## HfPtAu2 [P4/mmm]
vdW-DF2 results
remark: doubtful: it relaxed to a cell whose proportions differ from the given one's by over 8%
average volume per atom: 20.1 Å^3/atom

## Ba4O12PbZr3 [Im-3m], +0.8% uniaxial strain along [111]
hybrid DFT (HSE06) results
theoretical smallest direct gap: 3.991 eV
E(ε) − E(0): 0.644 meV atom⁻¹
σ_uniaxial (tensile > 0): 1.729 GPa